Simulation summary

| Compound | Symmetry | Case | Method | Remark | Result |
|---|---|---|---|---|---|
| cubic MgRhPdZn | F-43m, no. 216 | (110) face, film thickness 6.4 Å | vdW-DF-C09 | - | work function φ 4.32 eV |
| monoclinic Sb6Se6Te2S | Cm, no. 8 | - | HSE06+D3 | - | calculated band gap E_g 0.53 eV |
| TiAuZnGa | Pmmm | Ag substituting for Zn, 1 in 8 | PBEsol+DMFT | - | largest long-lived d-shell local moment in the paramagnetic state 0.288 μ_B; max. instantaneous d moment 1.706 μ_B |
| TiPtGe2 | Pmc21 | (110) surface, 8.9 Å film | DFT-LDA | - | DOS near E_F (about ±0.2 eV) 0.614 states/eV per atom |
| tetragonal Sr4Mg3Ag | P4/mmm, no. 123 | (110) face, film thickness 5.7 Å | r²SCAN | - | average nearest-neighbor distance ⟨d_NN⟩ 3.329 Å; separation of the film's two opposite outermost atomic planes 4.333 Å; minimum nearest-neighbour distance 3.182 Å |
| Ir4Rh4Ni | - | (110) thin film, ~11 Å thick, indexed on the ordered crystal's axes, outermost Ir replaced by Pd | r²SCAN | - | work function φ 5.01 eV |
| rhombohedral ordered In0.5Al0.5P0.5Sb0.5 | R3m, no. 160 | neutral vacant P site (next to 3 Al and 1 In), 32-site supercell | GGA-PBEsol | doubtful | net spin magnetic moment per cell 0.432 μ_B; maximum local spin moment 0.053 μ_B |
| monoclinic TiSn3S6Se2 | C2, no. 5 | neutral S on the Sn site (next to 4 S and 2 Se), 24-site supercell | RS-DDH | - | calculated largest gap near E_F 1.027 eV; calculated HOMO-LUMO energy gap ΔE_HL 1.027 eV |
| triclinic ordered In0.5Ga0.5Se0.875Te0.125 | P1, no. 1 | neutral Te on the In site (site 4 of 4), 32-atom simulation cell, with respect to the elemental phases | MS-PBEl | doubtful: it includes the strain energy of another functional's geometry | formation energy 2.22 eV |
| triclinic FeTaNbS6 | P1, no. 1 | - | HSE06+D3 | - | V/N 18.2 A^3/atom |
| tetragonal CaZnGa3 | I4mm, no. 107 | (100) face, film thickness 4.1 Å | GGA-PBEsol | - | work function φ 4.10 eV |
| tetragonal TaRu2Pt | P4/mmm, no. 123 | neutral C interstitial, 32-site supercell | r²SCAN+SOC | - | DOS near E_F (about ±0.4 eV) 0.528 states/eV per atom |